Calculated properties

DD-PBE0 on HSE06 geometries run on bixbyite In2O3 (Ia-3), Mo on In's site, charge +1, spin 1, on the In site with 6 O at a mean 2.19 Å, about C2 symmetry finished: total net spin on indium atoms = 0.06 electrons, total net spin on molybdenum atoms = 1.62 electrons, total net spin on oxygen atoms = 0.32 electrons
DD-PBE0 on HSE06 geometries run on zinc-blende InP (F-43m), Mg on In's site next to P on In's site, charge 0, spin 1/2, about C1 symmetry finished: total net spin on indium atoms = 0.15 electrons, total net spin on magnesium atoms = 0.00 electrons, total net spin on phosphorus atoms = 0.84 electrons
DFT-HSE06 run on tetragonal rutile tin dioxide, (N_O–In_Sn) defect complex, +3 charge state, S = 1/2, symmetry close to C1 finished: total net spin on indium atoms = 0.02 electrons, total net spin on nitrogen atoms = 0.60 electrons, total net spin on oxygen atoms = 0.36 electrons, total net spin on tin atoms = 0.02 electrons